Simulation summary

Calculations on the reaction Ru(EtCp)2* → Ru(cyclo[C(CH2CH3)CCHCHCH])(EtCp)* + H* on Ru(10-15) precovered with 11.8 H per nm² (1.69 nm² cell) with rev-vdW-DF2 yield a r(C···H) of the scissile bond in the transition structure of 1.59 Å, a ν_imag of the transition state (magnitude, slab frozen) of 819 1/cm, a transition-state net Bader charge of the adsorbate of -0.45 e and a ZPE correction to the forward barrier of -0.16 eV.

Calculations on the reaction MoH2Cp2* → MoH2(cyclo[CCHCHCHCH])(Cp)* + H* on Si-terminated tetragonal MoSi2(112) precovered with 19.4 Mo per nm² (1.65 nm² cell) with rev-vdW-DF2 yield a r(C···H) of the scissile bond in the transition structure of 1.51 Å, a ν_imag of the transition state (magnitude, slab frozen) of 1060 1/cm, a transition-state net Bader charge of the adsorbate of -2.06 e and a ZPE correction to the forward barrier of -0.21 eV.

Calculations on the reaction HCHO* → HCO* + H* on Mo(110) precovered with 6.2 I per nm² (1.12 nm² cell) with rev-vdW-DF2 yield a r(C···H) of the scissile bond in the transition structure of 1.53 Å, a ν_imag of the transition state (magnitude, slab frozen) of 905 1/cm, a transition-state net Bader charge of the adsorbate of -1.04 e and a ZPE correction to the forward barrier of -0.15 eV.

With rev-vdW-DF2, we obtain for the surface reaction CH3CH_ads → CH2CH_ads + H_ads on C54-type TiSi2(131) terminated by both Si and Ti atoms (axis convention a < b < c) a r(C···H) of the scissile bond in the transition structure of 1.79 Å, a ν_imag of the transition state (magnitude, slab frozen) of 840 1/cm, a transition-state net Bader charge of the adsorbate of -1.40 e and a ZPE correction to the forward barrier of -0.14 eV.

With rev-vdW-DF2, we obtain for the elementary step CHCCCHO* + * → CHCCCO* + H* on Ir(100) a r(C···H) of the scissile bond in the transition structure of 1.42 Å, a ν_imag of the transition state (magnitude, slab frozen) of 317 1/cm, a transition-state net Bader charge of the adsorbate of -0.53 e and a ZPE correction to the forward barrier of -0.18 eV.

With rev-vdW-DF2, we obtain for the reaction CH3CH2CHC* → CH3CHCHC* + H* on Pt(111) a r(C···H) of the scissile bond in the transition structure of 1.67 Å, a ν_imag of the transition state (magnitude, slab frozen) of 591 1/cm, a transition-state net Bader charge of the adsorbate of 0.03 e and a ZPE correction to the forward barrier of -0.18 eV.

With rev-vdW-DF2, we obtain for the reaction Rh(C2H4)2(acac)* → Rh(CH3C(O)CHC(CH2)O)(C2H4)2* + H* on Rh(100) (acac: acetylacetonate) a r(C···H) of the scissile bond in the transition structure of 1.49 Å, a ν_imag of the transition state (magnitude, slab frozen) of 630 1/cm, a transition-state net Bader charge of the adsorbate of -0.42 e and a ZPE correction to the forward barrier of -0.15 eV.

With rev-vdW-DF2, we obtain for the reaction NiCp2* → Ni(cyclo[CCHCHCHCH])(Cp)* + H* on Ni/Si-terminated NiSi(010) (axes b < a < c) a r(C···H) of the scissile bond in the transition structure of 1.68 Å, a ν_imag of the transition state (magnitude, slab frozen) of 438 1/cm, a transition-state net Bader charge of the adsorbate of -1.01 e and a ZPE correction to the forward barrier of -0.17 eV.

Calculations on surface decomposition of CH2CH2NCH2* to CH2CHNCH2* + H* on the Al termination of Ni2Al3(10-11) with rev-vdW-DF2 yield a r(C···H) of the scissile bond in the transition structure of 1.55 Å, a ν_imag of the transition state (magnitude, slab frozen) of 753 1/cm, a transition-state net Bader charge of the adsorbate of -2.18 e and a ZPE correction to the forward barrier of -0.13 eV.

With rev-vdW-DF2, we obtain for the reaction CH3CHCH2* → CH3CCH2* + H* on Al/Cu-terminated θ-CuAl2(101) a r(C···H) of the scissile bond in the transition structure of 1.82 Å, a ν_imag of the transition state (magnitude, slab frozen) of 911 1/cm, a transition-state net Bader charge of the adsorbate of -1.54 e and a ZPE correction to the forward barrier of -0.17 eV.

Calculations on surface decomposition of CH3C(C)CH2* to CH3C(C)CH* + H* on the Si termination of Mo5Si3(110) with rev-vdW-DF2 yield a r(C···H) of the scissile bond in the transition structure of 1.53 Å, a ν_imag of the transition state (magnitude, slab frozen) of 1264 1/cm, a transition-state net Bader charge of the adsorbate of -1.78 e and a ZPE correction to the forward barrier of -0.19 eV.

Calculations on the reaction Co(acac)* → Co(CH3C(O)CC(CH3)O)* + H* on Co/Si-terminated CoSi2(110) (acac: acetylacetonate) with rev-vdW-DF2 (remark: the surface itself rearranges; DFT didn't follow the whole path) yield a r(C···H) of the scissile bond in the transition structure of 1.11 Å, a ν_imag of the transition state (magnitude, slab frozen) of 279 1/cm, a transition-state net Bader charge of the adsorbate of -1.35 e and a ZPE correction to the forward barrier of -0.06 eV.

With rev-vdW-DF2, we obtain for CH3CHNCH3(ads) → CH3CNCH3(ads) + H(ads) on Al/Cu-terminated η2-CuAl(001) in the b < c < a axis setting a r(C···H) of the scissile bond in the transition structure of 1.58 Å, a ν_imag of the transition state (magnitude, slab frozen) of 701 1/cm, a transition-state net Bader charge of the adsorbate of -1.51 e and a ZPE correction to the forward barrier of -0.16 eV.